Calculated properties

## (101) Mo<sub>4</sub>Rh<sub>5</sub>Zn surface (No. 123), 10.8 Å film
DFT-HSE06 results
workfunction: 4.1 eV